crystal  case  method  remark  core-level C 1s binding-energy shift (relative to C bonded to 3 H and N in gaseous Sn(NMe2)4) [eV]
SiO2(101) (α-cristobalite, OSiMe3: 2.4 nm⁻², OH: 2.4 nm⁻²)  C atom (in C2H6N; bonded to 3 H and N; C-N 1.46 Å; one of 2 alike) of reacted Sn(NMe2)4 (split into C4H12N2Sn (with no bond to the surface), C2H6N (on Si) and C3H9N (with CH3 from the slab, with no bond to the surface)), surface coverage 0.61 nm⁻²  PBEsol ΔSCF on r2SCAN+rVV10 geometries  not checked against measurements; one of several forms of this termination; other products may be lower  -0.30